Computed values

GGA-PBEsol predicts that the band of the bend of OH bonded to Si (mixed with the Si-O stretch of OH bonded to Si; motion of the slab's own bonds; the lower in wavenumber of 2 such; one mode per cell) at the reacting site before the step Hf-O-H* + ZnEt2 → Hf-O-ZnEt* + C2H6 (earlier: HfCl4 binds at O-H and loses Cl as HCl, then H2O replaces the grafted group's Cl with OH, releasing HCl (three times)) on hydroxylated α-cristobalite SiO2(101) (single silanols, 4.9 OH/nm²) (simulation cell of 1.6 nm²) (remark: not checked against measurements; rough, from few k-points) has an infrared intensity (per cell, summed over both in-plane directions) of 87 km/mol.